First-principles data

| Formula | Symmetry | Method | Result |
|---|---|---|---|
| Rb2BaNb2O7 | C2/m | HSE06 | theoretical E$_g$^dir 3.53 eV |
| Mo$_3$Zr | Pm$\bar{3}$n | r2SCAN+rVV10, from the optical spectrum | ω$_p$,intra 4.12 eV |